Calculated properties

[ωB97M-V//ωB97X-D3(BJ)] gas-phase dissociation Ga(EtCp)Me⁻ (rearranged) → GaMe + EtCp⁻ (remark: not checked against measurements): dissociation energy at 0 K = 1.12 eV
[ωB97M-V//ωB97X-D3(BJ)] rearranged SbOCl2⁺ → SbOCl⁺ + Cl (gas phase) (remark: not checked against measurements): dissociation energy at 0 K = 2.43 eV
[ωB97M-V//ωB97X-D3(BJ)] gas-phase dissociation SnMeCl2⁻ → SnCl2 + CH3⁻ (remark: not checked against measurements): dissociation energy at 0 K = 4.05 eV
[ωB97M-V//ωB97X-D3(BJ)] breakup of the free negative ion CrBr⁻ into atomic chromium and Br⁻ (remark: not checked against measurements; a ground state's spin is unsure): dissociation energy at 0 K = 1.20 eV
[ωB97M-V//ωB97X-D3(BJ)] gas-phase bond cleavage in Si2Cl6⁻ yielding Si(SiCl3)Cl2 + Cl⁻ (remark: not checked against measurements): dissociation energy at 0 K = 2.27 eV
[ωB97M-V//ωB97X-D3(BJ)] the gas-phase dissociation ZrCl3(NSi2H6)⁻ → ZrCl3 + NSi2H6⁻ (remark: not checked against measurements): dissociation energy at 0 K = 3.07 eV
[ωB97M-V//ωB97X-D3(BJ)] the gas-phase dissociation InMe2(tBu)⁺ → InMe(tBu) + CH3⁺ (remark: not checked against measurements): dissociation energy at 0 K = 5.38 eV
[ωB97M-V//ωB97X-D3(BJ)] gas-phase fragmentation [Nb(SH)4]⁺ → [Nb(SH)3]⁺ + SH (remark: not checked against measurements): dissociation energy at 0 K = 3.41 eV